Calculated properties

## CuHg2AlS4 (I-4)
r²SCAN results
Bader volume averaged over Cu sites: 14.0 Å3
Bader volume averaged over Hg sites: 24.2 Å3
Bader volume averaged over Al sites: 5.4 Å3
Bader volume averaged over S sites: 26.7 Å3

## LaInSb2 (P4/mmm)
r2SCAN+rVV10 results
Bader volume averaged over La sites: 22.5 Å3
Bader volume averaged over In sites: 24.9 Å3
Bader volume averaged over Sb sites: 31.5 Å3

## Ba5SrAu3 (P2/m)
r²SCAN results
Bader volume averaged over Ba sites: 44.0 Å3
Bader volume averaged over Sr sites: 38.2 Å3
Bader volume averaged over Au sites: 57.9 Å3

## Nb2CoPd (P4/mmm)
r²SCAN results
Bader volume averaged over Nb sites: 14.4 Å3
Bader volume averaged over Co sites: 14.0 Å3
Bader volume averaged over Pd sites: 18.1 Å3